Simulation summary

crystal & symmetry & system & theory & e²qQ/h for ⁶⁹Ga [MHz] & Voronoi spin population of the atom [electrons] \\
\hline
wurtzite GaN & P6$_{3}$mc & V$_{N}$ center, charge 0, spin 1/2, about Cs symmetry, nucleus: Ga with 3 N at 1.94 to 2.00 Å, 2.96 Å from the atom with the most spin & PBEsol on HSE06 geometries & 25.3 & 0.120 \\